First-principles data

compound, symmetry, functional, mass per unit volume [g cm⁻³], E_compound − E_competing phases [meV per atom], E_coh [eV atom⁻¹]
PbMgF6, R-3, r²SCAN+rVV10, 5.47, -23, 4.07